CuPt-ordered Ga2AsSb / GGA-PBE / formation energy -0.2 eV per atom
PbSnZnSe3 (space group P3m1) / rev-vdW-DF2 / formation energy -0.5 eV per atom
Ti2CrC2N (space group I4mm) / GGA-PBEsol / formation energy -0.9 eV per atom
Co3Ni2Si10 (space group C2/m) / LDA / formation energy -0.6 eV per atom